Relaxed structures from a DFT study of the asymmetric 52° grain boundary (-8 -3 1)/(4 1 1) in θ-CuAl2

They can include metastable forms and reference structures, such as a clean host or a free molecule. Learned potentials proposed many of the starting structures, and made any amorphous part.

A form of the boundary (180 Al and 90 Cu atoms), relaxed in r2SCAN:
270
Lattice="9.7878 0 0.0104 0.9199 12.693 0.0069 -4.4975 -0.7512 31.3591" pbc="T T T"
Cu 9.965 7.493 0.163
Al 2.085 9.208 0.162
Al 5.19 10.006 0.198
Al 4.395 7.288 0.485
Al 7.51 8.065 0.495
Cu 9.425 9.797 0.492
Al 0.058 1.121 0.881
Al 3.157 1.923 0.909
Cu 8.86 12.092 0.862
Cu 7.407 1.707 1.182
Al 3.278 11.891 1.197
Al 6.398 12.653 1.196
Cu 6.832 4.013 1.581
Al 8.727 5.73 1.553
Al 2.064 6.514 1.614
Al 1.278 3.804 1.912
Al 4.352 4.603 1.94
Cu 6.26 6.303 1.926
Cu 5.718 8.603 2.232
Al 7.611 10.322 2.208
Al 0.947 11.121 2.28
Al 9.967 8.394 2.555
Al 3.26 9.17 2.603
Cu 5.153 10.906 2.601
Al 5.495 2.224 2.736
Cu 3.653 0.51 2.957
Al 8.705 3.034 2.991
Al 7.955 0.314 3.249
Al 1.219 1.103 3.337
Cu 3.128 2.816 3.345
Al 7.604 7.637 3.62
Cu 2.618 5.115 3.732
Al 4.496 6.861 3.684
Al 6.78 4.905 3.993
Al 0.138 5.691 3.967
Cu 2.044 7.413 4.012
Cu 1.487 9.714 4.329
Al 3.366 11.436 4.341
Al 6.478 12.245 4.309
Al 5.671 9.51 4.621
Al 8.8 10.288 4.608
Cu 0.945 12.011 4.697
Al 6.654 2.22 5.044
Cu -0.55 1.633 5.133
Al 1.407 3.354 5.082
Al 4.469 4.088 5.237
Al 3.709 1.429 5.411
Cu 8.716 3.937 5.399
Al 0.194 7.991 5.623
Cu 8.108 6.251 5.692
Al 3.353 8.757 5.813
Cu 7.509 8.534 5.985
Al 2.819 6.078 6.114
Al 5.637 6.807 6.095
Al 8.987 12.411 6.339
Cu 6.965 10.873 6.36
Al 1.36 0.622 6.493
Cu 5.603 0.493 6.646
Al 1.571 10.624 6.789
Al 4.479 11.46 6.767
Al 0.372 5.514 6.932
Al 6.973 4.521 7.046
Cu 7.595 2.052 7.202
Al 0.054 2.961 7.45
Al 2.688 3.421 7.502
Al 5.711 9.131 7.614
Al 8.806 9.805 7.566
Cu 4.614 5.023 7.739
Al 5.314 2.59 7.839
Cu 3.962 7.425 7.928
Cu 3.455 0.908 8.048
Al 1.411 8.077 8.002
Al 8.347 7.178 8.051
Cu -0.39 0.807 8.43
Al 6.947 -0.027 8.692
Cu 2.306 5.74 8.692
Al 2.573 11.975 9.015
Cu 0.157 11.236 9.07
Al 6.466 5.728 9.42
Al 3.574 9.318 9.359
Al 5.507 11.396 9.388
Al 7.955 2.695 9.517
Al 0.055 4.851 9.514
Al 1.401 2.035 9.679
Cu 3.805 2.858 9.718
Cu -0.444 8.934 9.772
Al 6.793 8.455 9.956
Cu 3.237 0.54 10.525
Al 4.173 6.778 10.475
Al 5.615 1.214 10.622
Cu 8.567 6.778 10.557
Al 1.295 7.333 10.58
Al 7.968 10.902 10.77
Al -0.925 0.388 10.894
Al 2.428 4.565 10.866
Al 1.204 10.251 11.126
Al 5.52 3.898 11.202
Cu 7.966 4.552 11.157
Cu 3.633 10.962 11.15
Cu 3.068 8.693 11.82
Cu 7.496 2.336 11.921
Al 0.147 3.001 11.917
Al 5.444 9.408 11.992
Al 6.566 6.519 12.126
Al 1.395 0.198 12.197
Al 3.269 2.332 12.252
Al 8.652 8.61 12.264
Cu 6.934 0.102 12.548
Al 0.039 5.765 12.509
Cu 2.552 6.462 12.536
Al 5.395 12.18 12.499
Cu 7.301 10.581 13.222
Cu 1.919 4.246 13.282
Al -0.033 11.264 13.31
Al 4.362 4.905 13.368
Al 5.607 2.072 13.584
Al 7.497 4.199 13.648
Al 1.216 8.404 13.564
Al 3.06 10.541 13.607
Al -1.078 1.338 13.913
Al 4.269 7.711 13.881
Cu 6.729 8.36 13.923
Cu 1.375 2.022 13.964
Cu 6.179 6.143 14.615
Cu 0.823 -0.199 14.655
Al 3.28 0.461 14.699
Al -1.152 6.8 14.689
Al 5.414 10.31 14.938
Al 6.385 -0.258 15.01
Al 0.055 3.967 14.972
Al 1.953 6.09 15.026
Al 3.158 3.242 15.3
Al -1.267 9.59 15.253
Cu 1.186 10.265 15.319
Cu 5.621 3.92 15.357
Cu 5.057 1.692 16.045
Cu 0.622 8.036 16.007
Al 7.51 2.367 16.111
Al 3.086 8.715 16.064
Al 4.291 5.867 16.338
Al 0.829 1.646 16.426
Al 6.188 7.989 16.392
Al -0.141 12.215 16.354
Al 7.396 5.156 16.675
Cu 0.064 5.814 16.749
Al 2.963 11.495 16.665
Cu 5.42 12.155 16.709
Cu -0.486 3.597 17.441
Cu 4.868 9.934 17.4
Al 1.974 4.245 17.484
Al 7.321 10.619 17.452
Al -1.254 7.758 17.716
Al 3.183 1.415 17.758
Al 5.027 3.552 17.8
Al 0.637 9.885 17.78
Al 1.882 7.051 17.996
Al 6.277 0.693 18.054
Cu -1.057 1.375 18.142
Cu 4.324 7.71 18.082
Cu 3.691 5.494 18.829
Cu -0.691 11.854 18.817
Al 0.848 -0.224 18.865
Al 6.204 6.191 18.855
Al -2.409 3.346 19.101
Al 2.974 9.624 19.112
Al -0.323 5.438 19.238
Al 4.848 11.759 19.167
Al 0.799 2.548 19.372
Al 6.096 8.955 19.447
Cu -1.253 9.621 19.443
Cu 3.176 3.264 19.545
Cu 2.611 0.994 20.214
Al 5.04 1.706 20.238
Cu -1.722 7.405 20.207
Al 0.723 8.058 20.163
Al 3.815 7.391 20.499
Al 7.168 11.568 20.47
Al -1.725 1.054 20.594
Al 0.629 10.743 20.742
Al 4.948 4.623 20.784
Cu -2.323 5.178 20.807
Cu 3.007 11.417 20.839
Al 2.07 5.179 20.89
Al -0.55 3.502 21.409
Cu 6.688 3.022 21.592
Cu 2.438 9.098 21.646
Al 4.843 9.921 21.686
Al -1.712 9.261 21.847
Al -0.223 6.228 21.944
Al 6.189 7.105 21.851
Al 0.736 0.561 21.976
Al 2.67 2.638 22.005
Al 3.67 -0.019 22.349
Cu 6.087 0.721 22.295
Cu 3.938 6.217 22.672
Al -0.704 11.983 22.672
Cu 6.634 11.149 22.934
Al -2.103 4.779 23.313
Cu 2.788 11.048 23.317
Al 4.832 3.88 23.363
Cu 2.282 4.531 23.436
Al 0.929 9.367 23.525
Cu 1.629 6.934 23.625
Al 0.533 2.825 23.75
Al -2.563 2.152 23.798
Al 3.556 8.535 23.862
Al 6.189 8.995 23.914
Cu -1.352 9.905 24.163
Al -0.729 7.436 24.318
Al 5.872 6.442 24.432
Al 1.765 0.497 24.597
Al 4.673 1.333 24.575
Cu 0.64 11.464 24.718
Al 4.883 11.334 24.871
Al -2.744 -0.455 25.025
Cu -0.722 1.084 25.004
Al 3.424 5.879 25.25
Al 0.607 5.149 25.269
Cu -1.266 3.423 25.379
Al 2.891 3.2 25.551
Al 6.049 3.966 25.741
Cu -1.865 5.705 25.672
Cu -2.473 8.02 25.965
Al 2.534 10.527 25.953
Al 1.774 7.868 26.127
Cu 6.793 10.323 26.231
Al 4.836 8.602 26.282
Al -0.411 9.737 26.32
Cu 5.298 -0.055 26.667
Al 0.573 2.446 26.744
Al -2.556 1.668 26.756
Al 2.877 0.521 27.024
Cu 4.757 2.242 27.036
Al -0.235 -0.289 27.055
Cu 4.199 4.543 27.353
Al 6.106 6.265 27.398
Al -0.537 7.052 27.371
Cu 3.626 6.841 27.632
Al -1.36 4.32 27.744
Al 1.747 5.095 27.68
Cu 3.115 9.141 28.019
Al 5.024 10.854 28.027
Al -1.711 11.642 28.115
Al -2.461 8.922 28.373
Cu 2.591 11.447 28.408
Al 0.749 9.732 28.629
Cu 1.09 1.051 28.763
Al 2.983 2.787 28.761
Al -3.723 3.563 28.81
Al 5.296 0.836 29.084
Cu 0.526 3.354 29.132
Al -1.368 1.634 29.156
Cu -0.017 5.654 29.438
Al 1.892 7.353 29.424
Al 4.965 8.153 29.452
Al 4.179 5.442 29.751
Al -2.484 6.226 29.811
Cu -0.588 7.943 29.783
Al -0.155 -0.696 30.168
Al 2.966 0.065 30.168
Cu -1.164 10.25 30.182
Cu -2.617 -0.135 30.502
Al 3.086 10.033 30.455
Al 6.185 10.835 30.484
Cu -3.181 2.159 30.873
Al -1.267 3.892 30.87
Al 1.848 4.668 30.88
Al 1.053 1.951 31.167
Al 4.159 2.749 31.202
Cu -3.722 4.464 31.201

A form of the boundary (176 Al and 88 Cu atoms), relaxed in r2SCAN:
264
Lattice="9.7878 0 -0.0062 0.9199 12.693 0.007 4.7158 -4.3013 30.685" pbc="T T T"
Al 5.415 11.328 0.133
Cu 9.517 1.154 0.173
Al 8.527 12.125 0.162
Cu 8.951 3.446 0.538
Al 1.067 5.168 0.502
Al 4.18 5.957 0.548
Al 3.375 3.249 0.856
Al 6.493 4.026 0.878
Cu 8.404 5.753 0.863
Cu 7.838 8.053 1.222
Al 9.748 9.772 1.216
Al 3.062 10.574 1.236
Al 2.271 7.84 1.524
Al 5.378 8.615 1.541
Cu 7.302 10.362 1.529
Cu 5.807 -0.032 1.908
Al 7.708 1.674 1.905
Al 1.035 2.474 1.964
Al 10.036 -0.248 2.227
Al 3.326 0.564 2.284
Cu 5.241 2.257 2.289
Cu 4.701 4.561 2.602
Al 6.599 6.283 2.582
Al 9.721 7.086 2.625
Al 8.939 4.352 2.925
Al 2.241 5.135 2.942
Cu 4.139 6.858 2.964
Al 5.405 10.885 3.12
Cu 3.558 9.158 3.279
Al 8.604 11.687 3.332
Al 7.859 8.973 3.598
Al 10.9 9.748 3.662
Cu 3.006 11.468 3.656
Al 3.471 2.812 4.047
Al 6.587 3.583 4
Cu 1.557 1.07 4.057
Al 5.78 0.869 4.335
Al 8.889 1.645 4.33
Cu 1.024 3.383 4.354
Cu 10.266 5.688 4.675
Al 2.36 7.414 4.698
Al 5.471 8.191 4.654
Al 4.669 5.454 4.995
Al 7.803 6.233 4.978
Cu 9.733 7.987 5.047
Al 10.109 -0.717 5.395
Al 6.556 10.931 5.44
Al 3.415 0.097 5.479
Cu 9.113 10.284 5.466
Cu 7.671 -0.119 5.734
Al 3.614 10.079 5.69
Al 8.987 3.927 5.993
Cu 7.077 2.181 6.101
Al 2.338 4.728 6.165
Al 1.783 2.064 6.438
Cu 6.528 4.481 6.362
Al 4.63 2.727 6.482
Cu 5.958 6.823 6.726
Al 7.958 8.402 6.65
Al 11.071 9.402 6.867
Cu 5.538 9.147 6.97
Al 10.37 6.66 7.127
Al 3.472 7.338 7.13
Al 9.135 1.328 7.251
Al 6.01 0.411 7.517
Cu 4.984 11.494 7.518
Cu 7.502 10.691 7.596
Cu 8.949 -1.077 7.809
Al 1.61 -0.571 7.803
Al 7.803 5.808 7.948
Al 4.757 5.03 8.014
Cu 2.947 3.38 8.275
Al 10.24 4.127 8.34
Al 7.511 3.174 8.408
Al 3.701 9.605 8.509
Al 3.617 0.978 8.706
Cu 9.35 9.439 8.748
Cu 11.031 1.753 8.962
Al 6.897 8.627 9.037
Cu 9.014 7.203 9.434
Al 11.411 7.952 9.388
Al 2.598 5.292 9.723
Al 7.162 -1.288 9.824
Al 4.636 7.213 9.825
Al 8.956 0.788 9.868
Al 5.825 1.728 9.877
Al 11.139 10.733 9.944
Cu 2.933 -1.15 9.991
Cu 8.461 4.928 10.14
Al 5.953 4.44 10.328
Al 3.425 2.833 10.905
Al 10.243 3.336 10.921
Cu 3.24 9.227 10.866
Cu 7.774 2.782 10.97
Al 5.626 9.906 10.992
Al 7.088 6.893 11.149
Al 11.397 0.6 11.16
Al 8.901 9.068 11.234
Al 4.638 -0.075 11.488
Al 10.108 6.246 11.49
Cu 2.749 6.956 11.512
Cu 7.151 0.539 11.576
Cu 6.61 -1.673 12.237
Al 9.086 -1.011 12.235
Cu 11.982 4.697 12.198
Al 4.578 5.407 12.356
Al 5.776 2.519 12.543
Al 2.385 -1.663 12.571
Al 11.213 8.879 12.553
Al 7.796 4.623 12.657
Al 8.979 1.774 12.915
Cu 11.481 2.458 12.879
Al 4.511 8.176 12.862
Cu 6.969 8.794 12.891
Cu 10.846 0.244 13.611
Cu 6.428 6.585 13.595
Al 3.514 0.902 13.681
Al 8.876 7.265 13.679
Al 4.723 -1.931 13.918
Al 10.146 4.408 13.94
Al 6.628 0.18 14.018
Al 11.981 6.545 13.98
Al 8.761 10.028 14.235
Cu 10.29 -1.975 14.302
Al 3.395 3.706 14.253
Cu 5.855 4.369 14.302
Cu 5.299 2.142 14.988
Cu 10.663 8.495 14.999
Al 7.752 2.811 15.07
Al 3.329 9.158 15.058
Al 8.983 -0.026 15.329
Al 4.527 6.323 15.316
Al 10.877 2.087 15.375
Al 6.421 8.436 15.361
Al 12.075 -0.748 15.633
Al 7.652 5.599 15.621
Cu 4.741 -0.085 15.692
Cu 10.105 6.268 15.703
Cu 9.549 4.041 16.388
Al 12.009 4.704 16.437
Cu 5.114 10.385 16.389
Al 6.643 -1.618 16.455
Al 3.423 1.865 16.71
Al 8.776 8.23 16.673
Al 5.258 4.002 16.751
Al 10.681 10.34 16.773
Al 6.528 1.145 17.012
Al 11.89 7.508 17.009
Cu 8.976 1.825 17.096
Cu 4.558 8.166 17.08
Cu 8.435 -0.384 17.8
Al 10.893 0.234 17.828
Cu 3.923 5.952 17.811
Al 6.425 6.636 17.776
Al 7.608 3.787 18.034
Al 4.191 -0.469 18.138
Al 9.628 5.891 18.148
Al 13.019 10.073 18.12
Al 10.826 3.003 18.335
Cu 3.422 3.713 18.493
Al 6.318 9.421 18.455
Cu 8.794 10.083 18.454
Cu 8.253 7.871 19.115
Cu 12.655 1.454 19.178
Al 5.296 2.164 19.201
Al 10.766 8.485 19.202
Al 6.503 -0.658 19.457
Al 8.316 1.516 19.542
Al 4.007 7.81 19.531
Al 9.778 -1.496 19.699
Cu 7.63 5.628 19.721
Cu 12.164 -0.817 19.824
Al 5.161 5.074 19.769
Al 11.979 5.577 19.786
Al 9.451 3.97 20.362
Cu 6.943 3.482 20.551
Al 4.265 -2.323 20.747
Cu 12.471 9.56 20.699
Al 9.579 6.682 20.814
Al 6.448 7.622 20.822
Al 10.768 1.197 20.865
Al 8.242 9.698 20.866
Al 12.806 3.118 20.967
Al 3.993 0.458 21.303
Cu 6.39 1.207 21.256
Al 8.507 -0.217 21.654
Cu 4.373 6.657 21.728
Cu 6.054 -1.029 21.943
Al 11.787 7.432 21.984
Al 11.703 -1.195 22.182
Al 7.893 5.235 22.283
Al 5.164 4.283 22.35
Cu 12.457 5.03 22.415
Al 7.601 2.602 22.743
Al 10.647 3.38 22.677
Cu 5.535 -3.207 22.874
Al 13.794 8.981 22.888
Cu 7.902 -2.281 23.094
Cu 10.42 -3.084 23.173
Al 9.394 7.999 23.173
Al 6.269 7.082 23.44
Al 11.932 1.072 23.56
Al 5.034 1.75 23.563
Cu 9.866 -0.737 23.72
Al 4.333 -0.992 23.823
Al 7.446 0.008 24.04
Cu 9.446 1.586 23.965
Al 10.774 5.683 24.209
Cu 8.876 3.929 24.328
Al 13.621 6.346 24.252
Al 13.066 3.682 24.526
Cu 8.327 6.229 24.589
Al 6.417 4.483 24.698
Al 11.79 -1.669 25
Cu 7.733 8.529 24.956
Cu 6.291 -1.874 25.224
Al 11.989 8.313 25.212
Al 8.848 -2.521 25.251
Al 5.295 9.127 25.296
Cu 5.671 0.423 25.644
Al 7.601 2.177 25.712
Al 10.735 2.956 25.696
Al 9.934 0.219 26.037
Al 13.044 0.996 25.992
Cu 5.138 2.722 26.016
Cu 14.38 5.027 26.336
Al 6.515 6.765 26.361
Al 9.624 7.541 26.356
Al 11.933 5.598 26.643
Cu 13.847 7.34 26.633
Al 8.817 4.827 26.691
Cu 12.398 -3.058 27.035
Al 4.504 -1.338 27.028
Al 7.546 -0.564 27.093
Al 6.8 -3.277 27.358
Cu 11.846 -0.748 27.411
Al 9.999 -2.475 27.571
Cu 11.265 1.552 27.727
Al 13.163 3.275 27.748
Al 6.465 4.058 27.766
Al 5.684 1.324 28.065
Al 8.805 2.127 28.109
Cu 10.703 3.849 28.088
Cu 10.163 6.153 28.401
Al 12.078 7.846 28.407
Al 5.368 8.658 28.463
Al 14.369 5.936 28.726
Al 7.696 6.736 28.786
Cu 9.597 8.442 28.783
Al 10.026 -0.206 29.15
Cu 8.102 -1.952 29.162
Al 13.133 0.57 29.167
Al 12.342 -2.164 29.455
Al 5.656 -1.362 29.474
Cu 7.566 0.357 29.469
Cu 7 2.657 29.828
Al 8.911 4.384 29.812
Al 12.029 5.161 29.835
Al 11.224 2.453 30.142
Al 14.337 3.242 30.189
Cu 6.453 4.964 30.152
Al 6.877 -3.715 30.529
Cu 5.887 7.256 30.517
Al 9.989 -2.918 30.558

A form of the boundary (176 Al and 88 Cu atoms), relaxed in r2SCAN:
264
Lattice="9.7878 0 0.0012 0.9199 12.693 -0.007 -4.1949 -5.7081 30.7156" pbc="T T T"
Cu 5.069 7.49 0.173
Al 6.966 9.217 0.163
Al 10.071 10.005 0.155
Al 9.278 7.281 0.466
Al 2.607 8.05 0.5
Cu 4.511 9.791 0.489
Al 4.962 1.123 0.889
Al 8.068 1.915 0.921
Cu 3.972 12.088 0.854
Al 0.594 -0.006 1.209
Cu 2.528 1.706 1.225
Al 8.171 11.887 1.178
Cu 1.958 3.993 1.612
Al 3.843 5.727 1.56
Al 6.948 6.508 1.609
Al 6.191 3.797 1.905
Al 9.271 4.555 1.939
Cu 1.353 6.277 1.928
Cu 0.786 8.581 2.198
Al 2.692 10.316 2.182
Al 5.85 11.072 2.252
Cu 10.029 10.899 2.542
Al 5.069 8.375 2.558
Al 8.136 9.139 2.617
Cu 8.572 0.501 2.95
Al 0.714 2.216 2.959
Al 3.847 3.011 3.033
Al 3.095 0.314 3.247
Al 6.163 1.078 3.326
Cu 8.083 2.796 3.357
Al 2.701 7.589 3.574
Cu 7.51 5.105 3.663
Al 9.385 6.805 3.705
Al 1.923 4.858 4.02
Al 5.025 5.648 3.981
Cu 6.898 7.357 4.049
Al 0.689 -0.417 4.231
Cu 6.382 9.666 4.351
Al 8.325 11.393 4.399
Al 0.728 9.512 4.526
Cu 4.895 -0.745 4.608
Al 3.901 10.267 4.575
Al 6.339 3.365 5.011
Cu 4.429 1.574 5.126
Al 9.384 4.123 5.23
Al 1.977 2.185 5.315
Cu 3.923 3.905 5.444
Al 8.575 1.452 5.46
Cu 3.202 6.208 5.716
Al 5.028 7.955 5.655
Al 8.288 8.669 5.708
Cu 2.537 8.547 5.803
Al 7.592 6.076 6.155
Al 0.735 6.688 6.174
Cu 2.006 10.902 6.193
Al 3.192 -0.331 6.368
Al 6.164 0.295 6.367
Cu 0.808 0.537 6.633
Al 6.46 10.369 6.803
Al 8.563 -0.975 6.927
Al 2.003 4.278 6.96
Cu 7.738 3.777 7.153
Al 5.218 2.734 7.369
Al 4.863 5.445 7.387
Al 0.785 9.158 7.44
Cu 3.897 9.937 7.427
Al 3.045 7.629 7.918
Cu 7.371 1.529 8
Al -0.072 2.361 7.994
Al 5.611 8.162 8.246
Al 2.85 1.534 8.3
Al 8.404 7.842 8.328
Al -0.197 5.143 8.358
Al 1.416 -0.888 8.528
Cu 6.717 -0.759 8.62
Cu 7.077 5.719 8.595
Al 4.266 -1.321 8.942
Cu 2.373 5.645 8.957
Cu 1.647 3.448 9.4
Cu 7.094 9.734 9.477
Al 4.16 3.969 9.555
Al -0.3 10.4 9.564
Al 5.42 1.193 9.698
Al 7.294 3.379 9.711
Al 0.964 7.531 9.773
Al 2.922 9.592 9.91
Al 8.46 0.517 10.034
Cu 1.114 1.172 10.064
Al 4.194 6.794 10.224
Cu 6.633 7.493 10.292
Cu 0.56 -1.075 10.821
Cu 6.015 5.241 10.871
Al 8.465 5.872 10.857
Al 2.956 -0.339 11.001
Al -0.217 3.087 11.116
Al 6.201 -1.103 11.192
Al 5.27 9.416 11.201
Al 1.743 5.166 11.307
Al 2.901 2.391 11.45
Cu 5.4 3.014 11.48
Al 8.341 8.736 11.525
Cu 0.985 9.368 11.539
Cu 4.833 0.813 12.193
Cu 0.412 7.14 12.218
Al 7.291 1.474 12.267
Al 2.86 7.832 12.322
Al -1.267 -1.376 12.546
Al 0.598 0.771 12.569
Al 4.124 4.963 12.567
Al 6.004 7.09 12.675
Al 1.826 -2.085 12.86
Cu 4.295 -1.401 12.918
Al 7.175 4.242 12.879
Cu -0.165 4.925 12.926
Cu -0.712 2.7 13.603
Cu 4.654 9.061 13.631
Al 1.745 3.374 13.676
Al 7.099 9.727 13.702
Al 2.951 0.529 13.921
Al 4.86 2.645 13.979
Al 8.348 6.866 13.969
Al 0.428 8.995 14.005
Al 6.079 -0.178 14.236
Cu -1.257 0.472 14.289
Al 1.632 6.149 14.267
Cu 4.095 6.821 14.322
Cu -1.822 -1.75 15.004
Cu 3.535 4.599 15.033
Al 0.637 -1.089 15.056
Al 5.995 5.257 15.091
Al 7.202 2.425 15.311
Al 2.77 8.76 15.326
Al 3.746 -1.792 15.387
Al -0.685 4.542 15.402
Al 0.521 1.71 15.622
Cu 2.982 2.369 15.68
Al 5.88 8.056 15.657
Cu 8.339 8.718 15.709
Cu 2.421 0.147 16.391
Al 4.885 0.819 16.446
Cu 7.774 6.496 16.424
Al 0.438 7.146 16.477
Al 6.088 -2.028 16.708
Al -1.831 0.102 16.744
Al 1.657 4.323 16.734
Al 3.566 6.439 16.792
Al -0.582 -2.76 17.011
Al 4.771 3.594 17.037
Cu 1.863 -2.094 17.082
Cu 7.229 4.268 17.11
Cu 6.681 2.043 17.787
Al -0.658 2.725 17.834
Cu 2.222 8.369 17.795
Al 4.69 9.053 17.853
Al 0.513 -0.122 18.038
Al 2.392 2.004 18.146
Al 5.919 6.197 18.144
Al 7.784 8.344 18.167
Al 3.656 -0.865 18.391
Al -0.774 5.493 18.446
Cu 6.105 -0.172 18.495
Cu 1.684 6.154 18.52
Cu 5.532 -2.401 19.173
Al -1.825 -1.769 19.188
Cu 1.117 3.953 19.232
Al 3.616 4.576 19.263
Al 4.774 1.802 19.406
Al 1.247 -2.448 19.512
Al 0.315 8.071 19.521
Al 6.733 3.881 19.597
Al 3.56 7.307 19.712
Cu 0.502 1.727 19.842
Al -1.948 1.095 19.856
Cu 5.956 8.042 19.892
Cu -0.116 -0.526 20.421
Al 2.323 0.173 20.488
Cu 5.403 5.795 20.648
Al -1.944 6.451 20.679
Al 3.595 -2.624 20.803
Al 5.553 -0.564 20.94
Al -0.778 3.589 21.002
Al 1.097 5.775 21.015
Al 6.817 -3.432 21.149
Cu -0.578 -2.766 21.236
Al 2.356 2.998 21.158
Cu 4.87 3.52 21.312
Cu 4.144 1.322 21.756
Al 2.251 8.288 21.771
Cu -0.56 1.249 22.118
Cu -0.201 7.727 22.093
Al 5.1 7.855 22.185
Al -1.887 -0.874 22.385
Al 6.713 1.824 22.355
Al 3.666 5.434 22.413
Al 0.906 -1.194 22.467
Al 6.588 4.607 22.719
Cu -0.854 5.438 22.713
Al 3.471 -0.662 22.795
Cu 2.619 -2.969 23.286
Al 5.732 -2.19 23.273
Al 1.653 1.522 23.326
Al 1.299 4.234 23.344
Cu -1.222 3.191 23.56
Al 4.514 2.689 23.753
Al -2.046 7.942 23.786
Al 0.057 -3.401 23.91
Cu 5.709 6.431 24.08
Al 0.352 6.672 24.346
Al 3.324 7.299 24.345
Cu 4.511 -3.934 24.52
Al 5.782 0.279 24.539
Al -1.075 0.891 24.558
Cu 3.979 -1.58 24.909
Al -1.772 -1.701 25.005
Cu 3.314 0.76 24.996
Al 1.488 -0.987 25.058
Cu 2.593 3.063 25.268
Al -2.058 5.516 25.253
Al 4.539 4.783 25.398
Al -2.867 2.844 25.483
Cu 2.088 5.393 25.587
Al 0.178 3.603 25.702
Al 2.615 -3.3 26.138
Cu 1.622 7.712 26.105
Al 5.789 -2.545 26.187
Al -1.808 -4.425 26.314
Cu 0.135 -2.699 26.362
Al 5.828 7.385 26.482
Cu -0.381 -0.389 26.664
Al 1.492 1.32 26.731
Al 4.594 2.11 26.693
Al -2.869 0.162 27.008
Cu -0.994 1.863 27.05
Al 3.815 -0.622 27.139
Cu -1.566 4.172 27.356
Al 0.354 5.89 27.387
Al 3.422 6.654 27.466
Al 2.67 3.957 27.68
Al 5.803 4.751 27.754
Cu -2.055 6.466 27.763
Al -1.62 -2.172 28.096
Cu -3.512 -3.932 28.171
Al 1.447 -1.408 28.155
Al 0.666 -4.104 28.461
Al 3.825 -3.348 28.531
Cu 5.731 -1.614 28.515
Cu 5.163 0.691 28.785
Al -2.755 2.413 28.774
Al 0.326 3.17 28.808
Al -0.432 0.46 29.104
Cu 4.558 2.975 29.1
Al 2.673 1.24 29.153
Al -1.655 -4.919 29.535
Cu 3.988 5.262 29.488
Al 5.923 6.973 29.504
Al -1.551 5.052 29.792
Al 1.554 5.844 29.824
Cu 2.545 -5.12 29.859
Cu 2.006 -2.824 30.224
Al 3.91 -1.083 30.213
Al -2.761 -0.314 30.247
Cu 1.447 -0.523 30.54
Al -3.554 -3.038 30.558
Al -0.449 -2.249 30.55
